Calculated properties

1. IGZO (InGaZnO4) (P2/m), nitrogen–lithium defect pair (N_O–Li_Zn), ordered cation arrangement, at the O site with 2 Ga and 2 Zn nearest neighbours, mean distance 2.03 Å, net magnetization 2 μB in charge state +2 and 1 μB in charge state +1, metastable structure in charge state +2: HSE06 (remark: one charge is never the lowest (negative U); such values missed their lab check) reorganization energy in charge state +2, from the optimized geometry of charge state +1 1.28 eV, mean number of phonons emitted (Huang–Rhys factor) on relaxing in charge state +2 from the charge +1 geometry 50, effective mode energy in charge state +2, one-dimensional +2/+1 configuration coordinate 22 meV, reorganization energy in charge state +1, from the optimized geometry of charge state +2 1.57 eV, mean number of phonons emitted (Huang–Rhys factor) on relaxing in charge state +1 from the charge +2 geometry 51, effective mode energy in charge state +1, one-dimensional +2/+1 configuration coordinate 27 meV
2. cubic Y2O3 (Ia-3), Zr on Y's site, on the Y site with 6 O neighbours at a mean 2.28 Å, net spin 1 μB at charge 0 and 0 μB at charge -1, in a metastable form at charge 0: HSE06 (remark: such values missed their lab check) reorganization energy in charge state 0, from the optimized geometry of charge state -1 1.16 eV, mean number of phonons emitted (Huang–Rhys factor) on relaxing in charge state 0 from the charge -1 geometry 33, effective mode energy in charge state 0, one-dimensional 0/-1 configuration coordinate 30 meV, reorganization energy in charge state -1, from the optimized geometry of charge state 0 0.96 eV, mean number of phonons emitted (Huang–Rhys factor) on relaxing in charge state -1 from the charge 0 geometry 30, effective mode energy in charge state -1, one-dimensional 0/-1 configuration coordinate 26 meV
3. zinc selenide (ZnSe), missing selenium atom (v_Se), spin-polarized, total moment 0 μB at charge state +2 and 1 μB at charge state +1: r2SCAN (remark: one charge is never the lowest (negative U); such values missed their lab check) reorganization energy in charge state +2, from the optimized geometry of charge state +1 1.02 eV
4. antiferrodistortive strontium titanate, mercury on the titanium site (Hg_Ti), spin-polarized, total moment 0 μB at charge state +2 and 1 μB at charge state +1: HISS (remark: one charge is never the lowest (negative U); depends on the cell's size; may include a distortion of the host itself; such values missed their lab check) reorganization energy in charge state +2, from the optimized geometry of charge state +1 1.26 eV, mean number of phonons emitted (Huang–Rhys factor) on relaxing in charge state +2 from the charge +1 geometry 22, effective mode energy in charge state +2, one-dimensional +2/+1 configuration coordinate 51 meV, reorganization energy in charge state +1, from the optimized geometry of charge state +2 1.42 eV, mean number of phonons emitted (Huang–Rhys factor) on relaxing in charge state +1 from the charge +2 geometry 24, effective mode energy in charge state +1, one-dimensional +2/+1 configuration coordinate 54 meV
5. diamond cubic Si (Fd-3m), Ir on Si's site, net spin 1 μB at charge 0 and 0 μB at charge -1: r2SCAN (remark: one charge would lose its carrier to a band; such values missed their lab check) reorganization energy in charge state 0, from the optimized geometry of charge state -1 0.13 eV, mean number of phonons emitted (Huang–Rhys factor) on relaxing in charge state 0 from the charge -1 geometry 8.2, effective mode energy in charge state 0, one-dimensional 0/-1 configuration coordinate 16 meV, reorganization energy in charge state -1, from the optimized geometry of charge state 0 0.12 eV, mean number of phonons emitted (Huang–Rhys factor) on relaxing in charge state -1 from the charge 0 geometry 7.1, effective mode energy in charge state -1, one-dimensional 0/-1 configuration coordinate 16 meV
6. gallium nitride (GaN), vacancy–sulfur defect pair (v_Ga–S_N), spin-polarized, total moment 2 μB at charge state 0 and 1 μB at charge state -1: HSE06 (remark: such values missed their lab check) reorganization energy in charge state 0, from the optimized geometry of charge state -1 0.58 eV, mean number of phonons emitted (Huang–Rhys factor) on relaxing in charge state 0 from the charge -1 geometry 13, effective mode energy in charge state 0, one-dimensional 0/-1 configuration coordinate 37 meV, reorganization energy in charge state -1, from the optimized geometry of charge state 0 0.63 eV, mean number of phonons emitted (Huang–Rhys factor) on relaxing in charge state -1 from the charge 0 geometry 14, effective mode energy in charge state -1, one-dimensional 0/-1 configuration coordinate 40 meV
7. GaAlSb2 (P-4m2), Ir on Al's site, an ordered alloy: r2SCAN+rVV10 with HSE06 band edges (remark: a lower state may be missing; unreliable, as a larger cell changes the relaxation energy greatly) relaxation energy for electron capture in charge state +1 0.19 eV, average phonon energy for electron capture in charge state +1 15 meV
8. magnesium oxide (MgO), vanadium on the magnesium site, spin-polarized, total moment 2 μB at charge state +1 and 3 μB at charge state 0: DD-r2SCAN (remark: such values missed their lab check) reorganization energy in charge state +1, from the optimized geometry of charge state 0 1.36 eV, mean number of phonons emitted (Huang–Rhys factor) on relaxing in charge state +1 from the charge 0 geometry 16, effective mode energy in charge state +1, one-dimensional +1/0 configuration coordinate 81 meV, reorganization energy in charge state 0, from the optimized geometry of charge state +1 1.38 eV, mean number of phonons emitted (Huang–Rhys factor) on relaxing in charge state 0 from the charge +1 geometry 17, effective mode energy in charge state 0, one-dimensional +1/0 configuration coordinate 80 meV
9. zinc-blende GaAs (F-43m), interstitial Rh, net spin 2 μB at charge +1 and 1 μB at charge 0: DD-r2SCAN (remark: such values missed their lab check) reorganization energy in charge state +1, from the optimized geometry of charge state 0 0.24 eV, mean number of phonons emitted (Huang–Rhys factor) on relaxing in charge state +1 from the charge 0 geometry 20, effective mode energy in charge state +1, one-dimensional +1/0 configuration coordinate 11 meV, reorganization energy in charge state 0, from the optimized geometry of charge state +1 0.15 eV, mean number of phonons emitted (Huang–Rhys factor) on relaxing in charge state 0 from the charge +1 geometry 14, effective mode energy in charge state 0, one-dimensional +1/0 configuration coordinate 10 meV
10. α-alumina, manganese on the aluminum site (Mn_Al), spin-polarized, total moment 4 μB at charge state 0 and 5 μB at charge state -1: r2SCAN (remark: such values missed their lab check) reorganization energy in charge state 0, from the optimized geometry of charge state -1 1.49 eV, mean number of phonons emitted (Huang–Rhys factor) on relaxing in charge state 0 from the charge -1 geometry 24, effective mode energy in charge state 0, one-dimensional 0/-1 configuration coordinate 54 meV, reorganization energy in charge state -1, from the optimized geometry of charge state 0 1.58 eV, mean number of phonons emitted (Huang–Rhys factor) on relaxing in charge state -1 from the charge 0 geometry 27, effective mode energy in charge state -1, one-dimensional 0/-1 configuration coordinate 50 meV
11. c-boron arsenide, antimony on the boron site (Sb_B), spin-polarized, total moment 0 μB at charge state +2 and 1 μB at charge state +1: r2SCAN (remark: such values missed their lab check) reorganization energy in charge state +2, from the optimized geometry of charge state +1 0.08 eV, mean number of phonons emitted (Huang–Rhys factor) on relaxing in charge state +2 from the charge +1 geometry 2.3, effective mode energy in charge state +2, one-dimensional +2/+1 configuration coordinate 34 meV, reorganization energy in charge state +1, from the optimized geometry of charge state +2 0.07 eV, mean number of phonons emitted (Huang–Rhys factor) on relaxing in charge state +1 from the charge +2 geometry 2.3, effective mode energy in charge state +1, one-dimensional +2/+1 configuration coordinate 32 meV
12. 4H-silicon carbide (P63mc), carbon–carbon defect pair (C_i–C_i), spin-polarized, total moment 0 μB at charge state +2 and 1 μB at charge state +1: r2SCAN (remark: such values missed their lab check) reorganization energy in charge state +2, from the optimized geometry of charge state +1 0.38 eV, mean number of phonons emitted (Huang–Rhys factor) on relaxing in charge state +2 from the charge +1 geometry 4.9, effective mode energy in charge state +2, one-dimensional +2/+1 configuration coordinate 69 meV, reorganization energy in charge state +1, from the optimized geometry of charge state +2 0.49 eV, mean number of phonons emitted (Huang–Rhys factor) on relaxing in charge state +1 from the charge +2 geometry 5.5, effective mode energy in charge state +1, one-dimensional +2/+1 configuration coordinate 83 meV
13. rutile TiO2 (P42/mnm), Ga on Ti's site, net spin 2 μB at charge +1 and 1 μB at charge 0: DD-r2SCAN (remark: depends on the cell's size; from an extrapolated curve; such values missed their lab check) reorganization energy in charge state +1, from the optimized geometry of charge state 0 1.11 eV, mean number of phonons emitted (Huang–Rhys factor) on relaxing in charge state +1 from the charge 0 geometry 32
14. h-boron nitride, hydrogen at an interstitial site (H_i), spin-polarized, total moment 1 μB at charge state 0 and 0 μB at charge state -1: HISS (remark: one charge is never the lowest (negative U); such values missed their lab check) reorganization energy in charge state 0, from the optimized geometry of charge state -1 0.99 eV, mean number of phonons emitted (Huang–Rhys factor) on relaxing in charge state 0 from the charge -1 geometry 17, effective mode energy in charge state 0, one-dimensional 0/-1 configuration coordinate 53 meV, reorganization energy in charge state -1, from the optimized geometry of charge state 0 1.38 eV, mean number of phonons emitted (Huang–Rhys factor) on relaxing in charge state -1 from the charge 0 geometry 19, effective mode energy in charge state -1, one-dimensional 0/-1 configuration coordinate 70 meV
15. monoclinic hafnium oxide (P21/c), hydrogen–tantalum defect pair (H_i–Ta_Hf), spin state with total moment 0 μB for defect charge +2 and 1 μB for defect charge +1, metastable form of the defect at charge +1: r2SCAN (remark: one charge is never the lowest (negative U); the pair isn't bound at some charges; such values missed their lab check) reorganization energy in charge state +2, from the optimized geometry of charge state +1 0.88 eV, mean number of phonons emitted (Huang–Rhys factor) on relaxing in charge state +2 from the charge +1 geometry 15, effective mode energy in charge state +2, one-dimensional +2/+1 configuration coordinate 51 meV, effective mode energy in charge state +1, one-dimensional +2/+1 configuration coordinate 47 meV
16. HfZrO4 (Pc), N on O's site, on the O site with 2 Hf + 2 Zr neighbours at a mean 2.19 Å, net spin 1 μB at charge +6 and 0 μB at charge +5: HISS (remark: it has rearranged away from the named sites; one charge is never the lowest (negative U); an unsure charge correction; a lower structure may be missing; such values missed their lab check) reorganization energy in charge state +6, from the optimized geometry of charge state +5 1.38 eV, mean number of phonons emitted (Huang–Rhys factor) on relaxing in charge state +6 from the charge +5 geometry 45, effective mode energy in charge state +6, one-dimensional +6/+5 configuration coordinate 26 meV, effective mode energy in charge state +5, one-dimensional +6/+5 configuration coordinate 28 meV